| compound | symmetry | system | functional | result |
|---|---|---|---|---|
| Al2SbBi(110) surface | I-42d | film thickness 17.7 Å | HSE06 | VBM depth below vacuum 4.9 eV |
| Cr3Si-type PtTa3 | - | neutral O in an interstitial position, 32-atom simulation cell | r²SCAN | maximum host-atom displacement 0.162 angstrom |